DFT results

a single Ru adatom on Cu(111) with Ti in a quarter of its top layer by PBEsol (remark: not checked against measurements; the added element's arrangement is assumed) => barrier for exchange with a surface atom 0.539 eV
lone copper adatom on a pseudomorphic Ru monolayer film on Ta(110) by r2SCAN+rVV10 (remark: not checked against measurements; the slab's magnetism may be an artefact; the clean slab's structure differs between functionals; the added element's arrangement is assumed) => barrier for exchange with a surface atom 0.586 eV
one adsorbed Nb atom on an Zr(0001) substrate by RPBE (remark: the same calculation in r2SCAN+rVV10 missed its lab check on barriers; probably depends on the cell's size; the program warned about an electronic state; the slab's magnetism may be an artefact) => barrier for exchange with a surface atom 0.754 eV